Calculated properties

Formula; Space group; Method; Formation energy [eV atom⁻¹]
Ca2PdIn; P4/mmm; OFR2; -0.54